{"compound": "tetragonal Cd₂HgS₂Te", "space_group": "I4̄m2, No. 119", "method": "HSE06", "unit-cell parameter a [Å]": 4.348, "lattice constant c [Å]": 18.20, "mass density [g/cc]": 5.956, "⟨dNN⟩ [Å]": 2.617, "shortest interatomic distance [Å]": 2.579}
{"compound": "CrRh2", "space_group": "P63/mmc", "system": "(0001) surface, 6.4 Å film", "method": "r2SCAN", "surface formation energy [J m⁻²]": 1.52}
{"compound": "triclinic In₇GaSe₄S₄", "space_group": "P1, No. 1", "system": "Te incorporated on the Se sublattice (site 1 of 4), substitution level 1/8", "method": "HISS", "calculated largest spacing between adjacent energy levels near the Fermi level [eV]": 1.746, "calculated E_LUMO − E_HOMO [eV]": 1.746}
{"compound": "TlAsSe3", "space_group": "P21", "system": "(100) surface, 14.3 Å film", "method": "HISS", "remark": "doubtful: it includes the strain energy of another functional's geometry", "surface formation energy [J m⁻²]": 0.31}